Computed values

| crystal | method | remark | energy of reaction with all species adsorbed separately [eV] |
|---|---|---|---|
| scission of surface-bound CCCCC into surface-bound CCC and C2 on the Ni/Si termination of NiSi(111) | RPBE//rev-vdW-DF2 | not checked against measurements; the surface itself rearranges | -0.30 |